Calculated properties

crystal	space group	system	method	remark	substitution energy [eV]
rock-salt columbium carbide	-	substitutional P on the C site (P_{C}), 1 in 27	PBEsol	doubtful	1.28
hexagonal Y5NiPb3	P63/mcm	substitutional Au on the Ni site (Au_{Ni}), 1 in 4	HSE06	-	-0.71
cubic CuNiP	F-43m	substitutional Co on the Ni site (Co_{Ni}), 1 in 8	optB88-vdW	doubtful: it includes the strain energy of another functional's geometry	0.08
Ga6Te5Se	-	substitutional Hg on the Ga site (Hg_{Ga}) (site 2 of 6) in a sheet, 1 in 18	LDA	doubtful: it includes the strain energy of another functional's geometry	1.22
tetragonal Ti5TaIr2	P-4m2	substitutional Ru on the Ir site (Ru_{Ir}), 1 in 8	AM05	doubtful: it includes the strain energy of another functional's geometry	1.25
tetragonal YAgTe2O8	I-4	substitutional vanadium on the Te site (site 1 of 2), 1 in 8	PBEsol	-	-4.41
C54 RuAl2	-	substitutional Ag on the Ru site (Ag_{Ru}), 1 in 8	r2SCAN	-	3.53
gupeiite (triiron silicide)	-	substitutional Cr on the Si site (Cr_{Si}), 1 in 8	vdW-DF2	doubtful	0.77
Hf5CuSb3	P63/mcm	Bi substituting for Sb, 1 in 12	PET-MAD-S 1.6 (machine-learned potential)	-	1.02
monoclinic InGaAl4Sb6	Pm	substitutional Pb on the In site (Pb_{In}), 1 in 4	HSE06	doubtful: it includes the strain energy of another functional's geometry	1.37
monoclinic Pd5Se4	P21/c	substitutional I on the Se site (I_{Se}) (site 1 of 2), 1 in 16	PET-MAD-S 1.6 (machine-learned potential)	-	0.59
monoclinic In7P2As4Sb	Cm	substitutional Ga on the In site (Ga_{In}) (site 7 of 7), 1 in 21	r2SCAN	-	0.00
rock-salt zirconium(IV) carbide	-	substitutional Br on the C site (Br_{C}), 1 in 16	rMS-RPBEl	doubtful: it includes the strain energy of another functional's geometry	2.16
rhombohedral Al6Ge5	R-3c	substitutional Ru on the Al site (Ru_{Al}), 1 in 24	MACE-MPA-0 (machine-learned potential)	-	0.04
Ta2CoAl3	R-3m	W substituting for Ta, 1 in 8	vdW-DF3-opt2	-	0.36
InSb-IV	Cmcm	Mn substituting for In (site 2 of 2), 1 in 12	AM05	doubtful: it includes the strain energy of another functional's geometry	1.24
triclinic ordered CuIn0.75Al0.25Se2	P1	substitutional Sn on the In site (Sn_{In}) (site 3 of 3), 1 in 6	PBEsol+D3(BJ)	doubtful: it includes the strain energy of another functional's geometry	0.95
cubic YAg2Al	Fm-3m	substitutional Zn on the Ag site (Zn_{Ag}), 1 in 32	r2SCAN	doubtful	-0.31
PbSnSSe	P2/m	Ga substituting for Pb (next to 4 S and 2 Se), 1 in 8	optB88-vdW	doubtful: it includes the strain energy of another functional's geometry	0.62
Ag2SnSbTe4	P2/m	Mn substituting for Sb, 1 in 4	PBEsol	-	0.50
monoclinic ordered Ta0.5Nb0.5P	C2	substitutional Zr on the Ta site (Zr_{Ta}) (site 2 of 2), 1 in 9	r2SCAN	-	-0.46
tetragonal Co5Pd3	I4/mmm	substitutional Ni on the Co site (Ni_{Co}) (next to 8 Co and 4 Pd), 1 in 20	PBEsol	-	-0.06
trigonal ordered Ga0.125Al0.875Sb	P3m1	substitutional Sn on the Al site (Sn_{Al}) (site 3 of 7), 1 in 21	BEEF-vdW	doubtful: it includes the strain energy of another functional's geometry	0.90
rhombohedral Zr4SnS8	R-3m	substitutional Bi on the Zr site (Bi_{Zr}) (site 1 of 2), 1 in 8	PET-MAD-S 1.6 (machine-learned potential)	-	3.91